Computed values

| Crystal | System | Theory | Remark | Formation energy at the most stable site in charge state +1 [eV] | Lowest formation energy over sites at charge -1, considering only hydride configurations at -1 [eV] |
|---|---|---|---|---|---|
| H at an interstitial site in amorphous In-Ga-Sn oxide (In:Ga:Sn = 4:1:1 at. ratio) | 155-atom sample no. 1, Fermi level at the conduction band minimum, against ½H2 | DFT (r2SCAN) | a learned potential made the glass; not checked against measurements | -1.63 | 1.22 |